compound, measured, theory, result
hexagonal WN(10-10) on body-centered cubic V(110), -, r2SCAN+rVV10, interface separation energy 5.17 J/m²; shortest film–substrate distance 1.88 Å; ΔΦ (WN relative to V) 0.262 eV
t-ZrO2(001)/cubic Ge(100) stack, "the interface of Ge with ZrO2: valence band offset = 3.36 eV (in size, XPS), conduction band offset = 1.76 eV (in size, XPS)", r2SCAN+rVV10 with HSE06 band edges, barrier height for holes going from ZrO2 to Ge -4.45 eV; barrier height for electrons going from Ge to ZrO2 0.569 eV